DFT results

O at the symmetric [1-100] tilt grain boundary with (11-24) boundary plane in hcp Ru, substitutional at a Ru site 1.3 Å from the GB plane, one solute per 0.65 nm² by DFT (r2SCAN) (remark: this method missed its lab check; the solute relaxes over 1 Å off that site) -> segregation energy with respect to the interstitial solute in bulk Ru (negative if bound) -0.27 eV